At the revTPSS level, breithauptite (nickel antimonide) shows a magnetic moment of 0.00 μB per atom.